crystal	functional	nearest-neighbor distance from adsorbate Co to surface Co [Å]	shortest Co-Al distance (adsorbate Co, surface Al) [Å]	maximum C-C bond length within the adsorbate [Å]	r_max(Co–C), adsorbate-internal bonds [Å]
Co(EtCp) adsorbed on Al/Co-terminated CoAl(110)	rev-vdW-DF2	2.26	2.56	1.53	2.13